DFT results

rVV10 predicts that C$_{7}$H$_{7}$ClO$_{4}$ (No. 2) (remark: doubtful) has a hole mass (harmonic mean over directions) of 5.145 m_e.
LDA predicts that AuFe (No. 123) (remark: doubtful) has a mean Fermi velocity of 3.234 10⁵ m/s.